Simulation summary

## Ag4HF3 (space group Pm-3m)
GW (G₀W₀@r²SCAN) results
calculated band gap E_g: 1.8 eV

## SnTiPt2Se8 (space group P2/m)
r²SCAN+rVV10 results
remark: doubtful: the gap is so narrow that the bands may be crossed or inverted
calculated band gap E_g: 0.1 eV

## MgCdZn2O4 (space group I-4m2)
DFT-PBEsol results
calculated band gap E_g: 0.3 eV

## Co5NiCu4 (space group P3m1)
DFT-PBEsol results
calculated band gap E_g: 0.0 eV

## SrGeCl6 (space group Fm-3m)
SCAN results
calculated band gap E_g: 2.0 eV

## Cu2ZnSnS4 (space group I-4), pressurized to 4 GPa
r²SCAN0 results
calculated band gap E_g: 2.5 eV

## IrTa2Ge2 (space group C2/m)
DFT (LDA) results
calculated band gap E_g: 0.0 eV

## Li3NbS3Se (space group R3m)
TASK results
calculated band gap E_g: 3.4 eV

## CsBi2NbSe6 (space group C2/m)
DFT-HSE06 results
calculated band gap E_g: 1.2 eV

## AgCu2In5 (space group Cm), -0.8% (001) biaxial strain
DFT-HSE06 results
calculated band gap E_g: 0.0 eV

## CsRbNaAs (space group P63mc), pressurized to 2 GPa
DD-r²SCANH results
calculated band gap E_g: 1.4 eV

## ScGe2SbTe5 (space group P3m1), -2% (0001) biaxial strain
evGW0@PBEsol results
calculated band gap E_g: 0.6 eV

## CaTaNbIr3 (space group I4/mmm)
DFT-HSE06 results
calculated band gap E_g: 0.0 eV

## Ca2PbCl6 (space group P-31m), (0001) plane strained biaxially by +1.5%, remaining dimensions unchanged
SOGGA11-X results
calculated band gap E_g: 6.6 eV

## C6FI2N3O6 (space group C2), under uniaxial strain of -1% in the [001] direction
N12 results
calculated band gap E_g: 1.9 eV

## Ti5In4Ge (space group P4/mmm)
DFT-HSE06 results
calculated band gap E_g: 0.0 eV